Q: What does harmonic transition-state theory on r2SCAN+rVV10//rev-vdW-DF2 give for the reaction CH3CO* → CH2CO* + H* on Ir(111) precovered with 15.5 Zn per nm² (1.03 nm² cell) (remark: the same calculation in rev-vdW-DF2 missed its lab check on clean surfaces' barriers)?
A: The log10 of the forward rate constant in s⁻¹ at 200 °C is -3.6, the log10 of the forward rate constant in s⁻¹ at 300 °C is -0.8, the log10 of the forward rate constant in s⁻¹ at 400 °C is 1.1 and the log10 of the reverse rate constant in s⁻¹ at 300 °C, per site at unit coverages is 7.0.

Task: estimate the harmonic transition-state theory on r2SCAN+rVV10//rev-vdW-DF2 result for the reaction of adsorbed SiH4 with adsorbed Cl to form adsorbed SiH3 and adsorbed HCl on the (110) surface of CsCl-structured RuSi terminated by both Ru and Si (remark: the same calculation in rev-vdW-DF2 missed its lab check on barriers; no saddle was found on the path).
Answer: 200 °C forward rate constant per site at unit coverages, log10(k/s⁻¹) 5.4, 300 °C forward rate constant per site at unit coverages, log10(k/s⁻¹) 7.0, 400 °C forward rate constant per site at unit coverages, log10(k/s⁻¹) 8.1 and log10 of the reverse rate constant in s⁻¹ at 300 °C, per site at unit coverages 13.1